Relaxed structures from a DFT study of Sn at the Σ3 (112)[1-10] symmetric tilt grain boundary in bcc W

They can include metastable forms and reference structures, such as a clean host or a free molecule. Learned potentials proposed many of the starting structures, and made any amorphous part.

A periodic cell (1 Sn and 119 W atoms), relaxed in r2SCAN with the first 18 atoms held:
120
Lattice="8.9633 0 0 4.4816 8.2333 0 0 0 26.0521" pbc="T T T"
W 4.482 0.479 0
W 8.963 0.479 0
W 4.482 3.223 0
W 8.963 3.223 0
W 4.482 5.967 0
W 8.963 5.967 0
W 2.241 2.288 1.37
W 6.722 2.288 1.37
W 6.722 5.033 1.37
W 11.204 5.033 1.37
W 6.722 7.777 1.37
W 11.204 7.777 1.37
W 2.241 2.288 24.682
W 6.722 2.288 24.682
W 6.722 5.033 24.682
W 11.204 5.033 24.682
W 6.722 7.777 24.682
W 11.204 7.777 24.682
W 4.481 1.383 2.63
W 8.963 1.384 2.632
W 4.481 4.128 2.63
W 8.963 4.128 2.629
W 4.48 6.872 2.629
W 8.963 6.872 2.629
W 2.239 0.456 3.93
W 6.721 0.458 3.926
W 2.24 3.204 3.928
W 6.721 3.202 3.927
W 6.721 5.946 3.926
W 11.203 5.944 3.93
W 4.478 2.295 5.213
W 8.963 2.295 5.214
W 4.482 5.041 5.214
W 8.96 5.041 5.214
W 4.479 7.783 5.215
W 8.962 7.783 5.214
W 2.239 1.387 6.503
W 6.721 1.386 6.509
W 6.72 4.129 6.511
W 11.202 4.123 6.52
W 6.721 6.874 6.507
W 11.202 6.873 6.506
W 4.488 0.476 7.799
W 8.954 0.475 7.799
W 4.474 3.227 7.799
W 8.969 3.227 7.798
W 4.475 5.96 7.803
W 8.966 5.961 7.802
W 2.239 2.298 9.115
W 6.721 2.316 9.084
W 6.721 5.044 9.09
W 11.202 5.078 9.096
W 6.72 7.779 9.051
W 11.202 7.79 9.092
W 4.526 1.406 10.365
W 8.915 1.405 10.367
W 4.479 4.131 10.386
W 8.961 4.132 10.385
W 4.502 6.875 10.407
W 8.938 6.877 10.407
W 6.721 0.479 11.645
Sn 2.239 0.504 11.685
W 6.721 3.231 11.662
W 2.239 3.317 11.654
W 6.72 5.887 11.663
W 11.202 5.982 11.658
W 4.478 2.266 13.023
W 8.962 2.266 13.023
W 4.475 5 13.05
W 8.965 5 13.049
W 4.433 7.722 13.066
W 9.007 7.723 13.068
W 2.239 0.425 14.429
W 6.72 0.423 14.397
W 2.239 3.175 14.403
W 6.721 3.17 14.392
W 6.72 5.919 14.413
W 11.201 5.915 14.409
W 4.484 1.348 15.675
W 8.958 1.347 15.675
W 4.48 4.088 15.67
W 8.962 4.088 15.67
W 4.476 6.828 15.671
W 8.964 6.828 15.672
W 2.239 2.272 16.962
W 6.721 2.269 16.956
W 6.721 5.013 16.964
W 11.203 5.014 16.967
W 6.721 7.76 16.959
W 11.202 7.762 16.962
W 4.481 0.444 18.252
W 8.961 0.444 18.252
W 4.48 3.188 18.252
W 8.963 3.188 18.251
W 4.482 5.933 18.251
W 8.961 5.933 18.251
W 2.239 1.355 19.545
W 6.721 1.358 19.543
W 2.239 4.101 19.544
W 6.721 4.101 19.543
W 6.721 6.846 19.548
W 11.202 6.846 19.546
W 4.479 2.273 20.84
W 8.961 2.273 20.841
W 4.479 5.017 20.842
W 8.961 5.017 20.842
W 4.479 7.762 20.842
W 8.961 7.761 20.841
W 2.239 0.444 22.126
W 6.721 0.443 22.126
W 2.239 3.186 22.127
W 6.721 3.187 22.126
W 6.721 5.931 22.124
W 11.202 5.931 22.126
W 4.481 1.376 23.423
W 8.962 1.376 23.423
W 4.481 4.12 23.423
W 8.962 4.12 23.423
W 4.481 6.865 23.423
W 8.962 6.865 23.423

A periodic cell (1 Sn and 119 W atoms), relaxed in r2SCAN with the first 18 atoms held:
120
Lattice="8.9633 0 0 4.4816 8.2333 0 0 0 26.0521" pbc="T T T"
W 4.482 0.479 0
W 8.963 0.479 0
W 4.482 3.223 0
W 8.963 3.223 0
W 4.482 5.967 0
W 8.963 5.967 0
W 2.241 2.288 1.37
W 6.722 2.288 1.37
W 6.722 5.033 1.37
W 11.204 5.033 1.37
W 6.722 7.777 1.37
W 11.204 7.777 1.37
W 2.241 2.288 24.682
W 6.722 2.288 24.682
W 6.722 5.033 24.682
W 11.204 5.033 24.682
W 6.722 7.777 24.682
W 11.204 7.777 24.682
W 4.482 1.378 2.629
W 8.964 1.379 2.63
W 4.482 4.123 2.628
W 8.963 4.124 2.629
W 4.482 6.867 2.629
W 8.963 6.867 2.629
W 2.241 0.449 3.925
W 6.722 0.449 3.925
W 2.241 3.194 3.926
W 6.722 3.193 3.926
W 6.722 5.938 3.925
W 11.204 5.938 3.925
W 4.482 2.282 5.212
W 8.962 2.281 5.21
W 4.482 5.026 5.211
W 8.963 5.027 5.212
W 4.481 7.77 5.21
W 8.963 7.77 5.213
W 2.242 1.37 6.508
W 6.722 1.37 6.508
W 2.241 4.115 6.505
W 6.723 4.116 6.506
W 6.721 6.859 6.506
W 11.207 6.859 6.505
W 4.483 0.455 7.8
W 8.965 0.454 7.794
W 4.483 3.202 7.803
W 8.964 3.202 7.795
W 4.482 5.944 7.804
W 8.964 5.946 7.809
W 2.249 2.288 9.079
W 6.717 2.288 9.079
W 6.727 5.038 9.081
W 11.202 5.038 9.082
W 6.724 7.777 9.092
W 11.204 7.778 9.093
W 8.964 1.357 10.345
W 4.482 1.354 10.388
W 4.483 4.104 10.386
W 8.964 4.102 10.377
W 4.483 6.838 10.385
W 8.964 6.859 10.389
W 2.273 3.208 11.633
W 6.693 3.206 11.633
W 2.234 0.443 11.659
W 6.731 0.442 11.659
W 6.73 5.936 11.65
W 11.199 5.936 11.65
W 4.482 2.246 13.025
Sn 8.964 2.203 13.026
W 4.482 4.998 13.025
W 8.964 5.059 13.025
W 4.481 7.629 13.025
W 8.964 7.755 13.025
W 2.234 0.451 14.391
W 6.732 0.452 14.392
W 2.272 3.216 14.417
W 6.692 3.216 14.418
W 6.729 5.945 14.401
W 11.198 5.944 14.402
W 4.482 1.361 15.662
W 8.964 1.363 15.706
W 4.483 4.11 15.666
W 8.964 4.109 15.675
W 4.482 6.844 15.666
W 8.964 6.866 15.662
W 2.249 2.295 16.972
W 6.716 2.294 16.973
W 6.727 5.044 16.97
W 11.203 5.044 16.969
W 6.725 7.784 16.959
W 11.204 7.783 16.959
W 4.483 3.206 18.248
W 4.483 5.949 18.248
W 8.964 5.95 18.242
W 4.482 0.459 18.252
W 8.965 0.459 18.257
W 8.964 3.206 18.256
W 2.242 1.374 19.544
W 6.722 1.374 19.544
W 6.723 4.12 19.546
W 11.204 4.119 19.546
W 6.721 6.863 19.546
W 11.207 6.863 19.547
W 4.481 2.285 20.84
W 8.962 2.284 20.841
W 4.481 5.029 20.84
W 8.963 5.03 20.839
W 4.481 7.773 20.841
W 8.963 7.774 20.838
W 2.241 0.451 22.126
W 6.721 0.451 22.127
W 2.241 3.196 22.125
W 6.722 3.196 22.126
W 6.722 5.941 22.127
W 11.203 5.941 22.126
W 4.482 1.38 23.422
W 8.963 1.381 23.422
W 4.481 4.124 23.423
W 8.963 4.126 23.422
W 4.481 6.869 23.422
W 8.963 6.869 23.423

A periodic cell (1 Sn and 119 W atoms), relaxed in r2SCAN with the first 18 atoms held:
120
Lattice="8.9633 0 0 4.4816 8.2333 0 0 0 26.0521" pbc="T T T"
W 4.482 0.479 0
W 8.963 0.479 0
W 4.482 3.223 0
W 8.963 3.223 0
W 4.482 5.967 0
W 8.963 5.967 0
W 2.241 2.288 1.37
W 6.722 2.288 1.37
W 6.722 5.033 1.37
W 11.204 5.033 1.37
W 6.722 7.777 1.37
W 11.204 7.777 1.37
W 2.241 2.288 24.682
W 6.722 2.288 24.682
W 6.722 5.033 24.682
W 11.204 5.033 24.682
W 6.722 7.777 24.682
W 11.204 7.777 24.682
W 4.482 1.378 2.631
W 8.963 1.375 2.632
W 4.482 4.121 2.63
W 8.964 4.124 2.631
W 4.481 6.864 2.628
W 8.963 6.866 2.634
W 2.241 0.448 3.928
W 6.723 0.448 3.928
W 2.24 3.193 3.926
W 6.724 3.194 3.926
W 6.72 5.939 3.927
W 11.208 5.939 3.927
W 4.481 2.279 5.215
W 8.964 2.282 5.203
W 4.482 5.022 5.217
W 8.963 5.017 5.221
W 4.482 7.767 5.215
W 8.963 7.765 5.213
W 2.25 1.367 6.502
W 6.714 1.366 6.503
W 6.729 4.117 6.503
W 11.199 4.116 6.503
W 6.73 6.849 6.507
W 11.198 6.848 6.507
W 8.964 0.433 7.748
W 4.483 0.437 7.804
W 4.483 3.202 7.802
W 8.965 3.188 7.818
W 4.483 5.929 7.806
W 8.965 5.958 7.812
W 2.294 2.299 9.066
W 6.672 2.299 9.066
W 6.724 5.027 9.091
W 11.205 5.027 9.091
W 6.708 7.776 9.109
W 11.22 7.776 9.108
W 4.483 1.347 10.393
Sn 8.965 1.354 10.412
W 4.483 4.092 10.407
W 8.964 4.162 10.385
W 4.483 6.775 10.4
W 8.964 6.836 10.397
W 6.736 3.169 11.65
W 2.295 0.404 11.703
W 6.671 0.404 11.702
W 2.23 3.171 11.65
W 6.725 5.918 11.674
W 11.204 5.918 11.674
W 4.483 2.274 13.042
W 4.482 4.989 13.033
W 8.964 5.01 13.043
W 4.482 7.734 13.039
W 8.964 7.746 13.035
W 8.965 2.289 13.079
W 2.24 0.471 14.418
W 6.726 0.472 14.417
W 2.243 3.216 14.405
W 6.722 3.217 14.405
W 6.726 5.957 14.408
W 11.203 5.956 14.408
W 4.483 1.372 15.664
W 8.964 1.374 15.675
W 4.483 4.118 15.671
W 8.964 4.12 15.673
W 4.483 6.867 15.658
W 8.965 6.863 15.675
W 2.242 2.305 16.966
W 6.724 2.305 16.966
W 6.722 5.048 16.963
W 11.208 5.049 16.963
W 6.722 7.793 16.965
W 11.206 7.793 16.965
W 4.483 0.469 18.251
W 8.965 0.468 18.252
W 4.484 3.212 18.251
W 8.965 3.213 18.252
W 4.483 5.957 18.252
W 8.965 5.957 18.254
W 2.241 1.379 19.548
W 6.723 1.379 19.547
W 6.723 4.124 19.546
W 11.205 4.124 19.546
W 6.723 6.867 19.546
W 11.205 6.868 19.546
W 4.481 2.29 20.84
W 8.963 2.29 20.841
W 4.481 5.035 20.84
W 8.963 5.035 20.841
W 4.481 7.779 20.842
W 8.963 7.779 20.842
W 2.24 0.455 22.126
W 6.722 0.455 22.126
W 2.241 3.2 22.127
W 6.722 3.2 22.127
W 6.722 5.943 22.127
W 11.204 5.944 22.126
W 4.481 1.382 23.423
W 8.963 1.383 23.423
W 4.482 4.126 23.423
W 8.963 4.127 23.423
W 4.481 6.871 23.424
W 8.963 6.872 23.423

A slab (1 Sn and 120 W atoms), relaxed in r2SCAN with the first 18 atoms held:
121
Lattice="8.9633 0 0 4.4816 8.2333 0 0 0 37.33" pbc="T T F"
W 2.239 2.252 17.942
W 6.721 2.252 17.942
W 6.721 4.997 17.942
W 11.203 4.997 17.942
W 6.721 7.741 17.942
W 11.203 7.741 17.942
W 4.48 0.487 19.323
W 8.961 0.487 19.323
W 4.48 3.231 19.323
W 8.962 3.231 19.323
W 4.48 5.976 19.323
W 8.962 5.976 19.323
W 2.239 2.33 20.679
W 6.721 2.33 20.679
W 6.721 5.074 20.679
W 11.203 5.074 20.679
W 6.721 7.819 20.679
W 11.203 7.819 20.679
W 4.49 2.187 6.504
W 8.971 2.187 6.504
W 4.49 4.931 6.504
W 8.971 4.931 6.504
W 4.49 7.676 6.504
W 8.971 7.676 6.504
W 2.248 0.419 7.602
W 6.729 0.419 7.602
W 2.248 3.163 7.602
W 6.729 3.163 7.601
W 6.729 5.908 7.602
W 11.211 5.908 7.602
W 4.487 1.376 8.912
W 8.969 1.376 8.912
W 4.487 4.12 8.912
W 8.969 4.12 8.912
W 4.487 6.864 8.912
W 8.969 6.864 8.912
W 2.245 2.275 10.196
W 6.726 2.275 10.196
W 6.726 5.019 10.196
W 11.208 5.019 10.196
W 6.726 7.764 10.196
W 11.208 7.764 10.196
W 4.485 0.434 11.521
W 8.967 0.434 11.521
W 4.485 3.179 11.521
W 8.967 3.179 11.521
W 4.485 5.923 11.521
W 8.967 5.923 11.521
W 2.243 1.34 12.796
W 6.725 1.34 12.796
W 2.243 4.085 12.796
W 6.725 4.085 12.796
W 6.725 6.829 12.796
W 11.206 6.829 12.796
W 4.483 2.264 14.095
W 8.964 2.264 14.096
W 4.483 5.009 14.095
W 8.964 5.009 14.095
W 4.483 7.753 14.095
W 8.964 7.753 14.096
W 2.241 0.426 15.376
W 6.723 0.426 15.376
W 2.241 3.17 15.376
W 6.723 3.17 15.376
W 6.723 5.914 15.376
W 11.204 5.914 15.376
W 4.481 1.354 16.684
W 8.963 1.354 16.684
W 4.481 4.098 16.684
W 8.963 4.098 16.684
W 4.481 6.843 16.684
W 8.963 6.843 16.685
W 4.481 1.414 21.953
W 8.962 1.415 21.953
W 4.481 4.158 21.952
W 8.962 4.159 21.953
W 4.481 6.903 21.952
W 8.963 6.903 21.954
W 2.239 0.492 23.247
W 6.721 0.492 23.248
W 2.239 3.238 23.248
W 6.721 3.238 23.248
W 6.721 5.981 23.245
W 11.202 5.981 23.245
W 4.48 2.312 24.534
W 8.962 2.316 24.534
W 4.48 5.057 24.535
W 8.962 5.06 24.536
W 4.48 7.803 24.53
W 8.962 7.803 24.536
W 2.242 1.411 25.816
W 6.72 1.411 25.816
W 6.723 4.154 25.815
W 11.202 4.154 25.815
W 6.728 6.897 25.818
W 11.198 6.897 25.818
W 4.481 0.501 27.147
W 8.963 0.495 27.115
W 4.481 3.241 27.139
W 8.963 3.249 27.136
W 4.481 5.988 27.133
W 8.963 5.991 27.145
W 2.243 2.347 28.415
W 6.721 2.346 28.415
W 6.722 5.09 28.422
W 11.204 5.09 28.422
W 6.726 7.833 28.416
W 11.2 7.834 28.416
W 8.962 1.346 29.655
W 4.484 4.14 29.73
W 4.482 6.862 29.71
W 4.482 1.379 29.76
W 8.963 4.144 29.765
W 8.963 6.885 29.751
W 2.259 3.184 30.843
W 6.706 3.182 30.844
W 6.7 5.921 30.838
W 11.227 5.921 30.836
W 2.201 0.423 30.855
W 6.763 0.422 30.855
Sn 8.967 2.332 32.343

A slab (1 Sn and 119 W atoms), relaxed in r2SCAN with the first 18 atoms held:
120
Lattice="8.9633 0 0 4.4816 8.2333 0 0 0 37.33" pbc="T T F"
W 2.239 2.252 17.942
W 6.721 2.252 17.942
W 6.721 4.997 17.942
W 11.203 4.997 17.942
W 6.721 7.741 17.942
W 11.203 7.741 17.942
W 4.48 0.487 19.323
W 8.961 0.487 19.323
W 4.48 3.231 19.323
W 8.962 3.231 19.323
W 4.48 5.976 19.323
W 8.962 5.976 19.323
W 2.239 2.33 20.679
W 6.721 2.33 20.679
W 6.721 5.074 20.679
W 11.203 5.074 20.679
W 6.721 7.819 20.679
W 11.203 7.819 20.679
W 4.489 2.188 6.504
W 8.971 2.188 6.504
W 4.489 4.932 6.504
W 8.971 4.932 6.504
W 4.489 7.676 6.504
W 8.971 7.676 6.504
W 2.247 0.419 7.602
W 6.729 0.42 7.602
W 2.247 3.164 7.602
W 6.729 3.164 7.602
W 6.729 5.908 7.602
W 11.211 5.909 7.602
W 4.487 1.376 8.913
W 8.969 1.376 8.913
W 4.487 4.121 8.913
W 8.969 4.12 8.913
W 4.487 6.865 8.913
W 8.969 6.865 8.913
W 2.245 2.276 10.197
W 6.726 2.276 10.197
W 6.726 5.02 10.197
W 11.208 5.02 10.197
W 6.726 7.764 10.197
W 11.208 7.764 10.197
W 4.485 0.435 11.521
W 8.966 0.435 11.521
W 4.485 3.179 11.521
W 8.966 3.179 11.521
W 4.485 5.924 11.521
W 8.966 5.924 11.521
W 2.243 1.34 12.797
W 6.724 1.34 12.796
W 2.243 4.085 12.797
W 6.724 4.085 12.797
W 6.724 6.829 12.797
W 11.206 6.829 12.797
W 4.482 2.265 14.096
W 8.964 2.264 14.096
W 4.483 5.009 14.096
W 8.964 5.009 14.096
W 4.483 7.753 14.096
W 8.964 7.753 14.096
W 2.241 0.425 15.376
W 6.723 0.426 15.376
W 2.241 3.17 15.376
W 6.723 3.169 15.376
W 6.723 5.914 15.376
W 11.204 5.914 15.376
W 4.481 1.354 16.685
W 8.963 1.354 16.685
W 4.481 4.098 16.685
W 8.963 4.098 16.685
W 4.481 6.843 16.684
W 8.963 6.843 16.684
W 4.48 1.415 21.954
W 8.963 1.415 21.954
W 4.481 4.161 21.953
W 8.962 4.161 21.953
W 4.48 6.905 21.952
W 8.963 6.905 21.952
W 6.721 0.494 23.248
W 2.24 3.24 23.249
W 6.721 3.237 23.246
W 6.721 5.983 23.245
W 2.239 0.489 23.252
W 11.203 5.983 23.25
W 4.479 2.317 24.532
W 8.963 2.318 24.532
W 4.485 5.065 24.532
W 8.958 5.065 24.531
W 4.481 7.805 24.539
W 8.961 7.805 24.538
W 2.24 1.413 25.811
W 6.722 1.406 25.817
W 6.722 4.154 25.814
W 11.204 4.154 25.821
W 6.722 6.9 25.832
W 11.204 6.897 25.814
W 4.478 0.506 27.134
W 8.966 0.506 27.133
W 4.476 3.254 27.129
W 8.969 3.255 27.128
W 4.481 5.998 27.143
W 8.963 5.998 27.142
W 2.241 2.33 28.429
W 6.723 2.336 28.406
W 6.723 5.069 28.41
W 11.204 5.111 28.43
W 6.723 7.835 28.404
W 11.204 7.834 28.42
W 4.502 1.426 29.717
W 8.946 1.425 29.716
W 4.471 4.138 29.723
W 8.976 4.139 29.724
W 4.515 6.897 29.744
W 8.93 6.898 29.747
W 6.724 0.406 30.827
W 6.723 3.105 30.825
W 2.243 3.175 30.808
W 6.722 5.781 30.812
W 11.205 5.946 30.815
Sn 2.241 0.329 31.295
